Calculated properties

We ran r2SCAN meta-GGA on S substituting for Si at the (101) twin boundary in MnP-type NiSi (substituting for Si 1.8 Å from the boundary plane, one solute atom per 1.01 nm²) (remark: not checked against measurements) and found that its segregation energy from a substitutional site in bulk NiSi (negative if bound) is -0.25 eV.